Computed values

- Ga3NiRh4 (space group Pmmm), neutral Ga vacancy, Ga-rich: r2SCAN defect formation energy 1.90 eV
- Be8PdTe32Zn23 (space group C2): HSEsol mean atomic volume 26.2 A^3/atom